Computed values

GGA-PBE gives monoclinic Sc2InGaAl2N6 [C2] an average distance between In and its 6 nearest neighbours of 2.279 Å and an average distance between Ga and its 6 nearest neighbours of 2.188 Å.